1. surface step Ru(acac)3* → Ru(acac)2* + acac* on a slab of Ru(0001) carrying 5.7 preadsorbed NH per nm², 1.59 nm² cell, acac: acetylacetonate: harmonic transition-state theory on r²SCAN+rVV10//rev-vdW-DF2 (remark: the same calculation in rev-vdW-DF2 missed its lab check on clean surfaces' barriers; the barrier may be far too high, as the path may not begin at the reactant's lowest pose; any barrier to entering the layer is left out; DFT didn't follow the whole path; may be too fast, as any rise to the separated fragments isn't counted) log₁₀ of the reaction probability per gas-surface collision at 300 °C, without blocking by the layer 0.0
2. the reaction Mo(CH2CHCH2)Cp(CO)2* → Mo(CH2CHCH2)(CO)2* + (Cp)* on Mo(321) precovered with 10.8 O per nm², 1.67 nm² cell: harmonic transition-state theory on optB88-vdW//rev-vdW-DF2 (remark: the same calculation in rev-vdW-DF2 missed its lab check on clean surfaces' barriers; the barrier may be far too high, as the path may not begin at the reactant's lowest pose; the layer rearranges into a higher form than its reference, and a lower one may exist; the path may rise further; any barrier to entering the layer is left out; only an estimate, as no saddle converged; may be too fast, as any rise to the separated fragments isn't counted) log₁₀ of the reaction probability per gas-surface collision at 300 °C, without blocking by the layer -11.9